r2SCAN ΔSCF on r2SCAN+rVV10 geometries gives a surface Al atom (bonded to 2 F and 3 O, and to N of the adsorbate; 0.8 Å below the adsorbate-free surface's top heavy atom; one of 2 alike) beside reacted NH (turned into FHN (with F from the slab, on Al)) on fluorinated (0001)-oriented α-Al2O3 slab with 15.3 F atoms per nm² in bridging positions (coverage 0.73 per nm²) (remark: its lab check passed, but had no case like this; its calibration, in a metal, may not carry over; other products may be lower) an Al 2p3/2 binding energy (referenced to the vacuum level of the adsorbate-free surface, calibrated to one measured line) of 81.22 eV.